Computed values

formula & symmetry & case & functional & result \\
\hline
BeAlB & F-43m & (111) surface & RPBE & ΔE$_{ads}$(OH) at the RPBE level -1.48 eV \\
rhombohedral Bi$_3$Ni$_{11}$As$_{10}$ & R-3m, No. 166 & (0001) surface plane & RPBE & ΔE$_{ads}$(OH) at the RPBE level 0.44 eV \\
monoclinic Al$_2$PtNi & P2$_1$, No. 4 & (100) surface plane & RPBE & ΔE$_{ads}$(OH) at the RPBE level -0.56 eV; adsorption energy of atomic chlorine at the GGA-RPBE level -1.00 eV; RPBE-calculated ΔE$_{ads}$(Cl) − ΔE$_{ads}$(OH) -0.44 eV \\